Compound & Symmetry & Case & Functional & Remark & Harmonic mean of the directional hole effective masses [mₑ] \\
\hline
WMo3S3Se5 & P3m1 & +1.6% biaxial strain in the (0001) plane & rev-vdW-DF2 & doubtful: the gap is so narrow that the bands may be inverted & 0.815 \\
Cd3 Se1 Te2 & P3m1, trigonal & - & DFT-PBE & doubtful: the gap is so narrow that the bands may be inverted & 0.104 \\
akimotoite (MgSiO3) & R-3 & -3% biaxial strain in the (0001) plane & DFT-PBEsol & doubtful & 2.726 \\
Cu1 Ga1 O4 Si1 & Cc, monoclinic & under biaxial strain of -0.5% in the (001) plane & r2SCAN+D4 & doubtful & 7.039 \\